DFT results

Crystal & Space group & Case & Method & Vacuum work function [eV] \\
\hline
Ti3NbTc4 & I4/mmm & (100) surface & r2SCAN & 4.48 \\
Ta2Co2AlGe (110) surface & P-4m2, No. 115 & - & r2SCAN & 3.87 \\
LaIr2Ga2 & P4/nmm & (112) surface & r2SCAN & 3.98 \\
ordered Cu2Te2.5S0.5 (010) surface & Pmmn, No. 59 & - & r2SCAN & 4.66 \\
Ta6NiOs & Pm-3 & (211) surface, no spin & r2SCAN & 4.03 \\
Ti6Ru6OsAl (311) surface & C2/m, No. 12 & - & r2SCAN & 4.61 \\
LaCu3As2 & P-3m1 & (0001) surface & r2SCAN & 4.06 \\
ZrW2O6 (011) surface & P2_1/c, No. 14 & - & r2SCAN & 4.44 \\
Bi3S4 (0001) surface & R-3m, No. 166 & - & r²SCAN+D4 & 4.79 \\
MgZr2Cu2 (210) surface & P4/mbm, No. 127 & - & r2SCAN & 3.62 \\
Sr3Ca2Pb3 & P63/mcm & (10-11) surface & r2SCAN & 2.61 \\
Ir2Zn2B (100) surface & Immm, No. 71 & - & r²SCAN+rVV10 & 3.95 \\
Sc4SnSe3 & P4/nmm & (001) surface & r²SCAN+rVV10 & 4.61 \\
Ti3BeGe4Sb2 (116) surface & P4/nmm, No. 129 & - & r2SCAN & 4.45 \\
TiRu2Zn2 (001) surface & I4/mmm, No. 139 & - & r2SCAN & 4.05 \\
LaNi2Ru3 (10-11) surface & P6/mmm, No. 191 & - & r2SCAN & 4.03 \\
FeCo2Pt6 (0001) surface & P-31m, No. 162 & - & r2SCAN & 4.99 \\
BaNi2P4 (001) surface & Cccm, No. 66 & non-spin-polarized & r2SCAN & 2.75 \\
Y3Ni2RhSb3 & I-4m2 & (100) surface, no spin & r2SCAN & 3.70 \\
HfFeSi2 (001) surface & Pbam, No. 55 & - & r2SCAN & 4.88 \\
Y4Sb3O (31-1) surface & C2/m, No. 12 & - & r2SCAN & 3.51 \\
Pd4Pb (110) surface & I4/m, No. 87 & - & r2SCAN & 4.47 \\
Pt3Te8 (10-11) surface & R-3, No. 148 & - & r2SCAN & 4.78 \\
ZrWSi (101) surface & Pnma, No. 62 & - & r2SCAN & 3.67 \\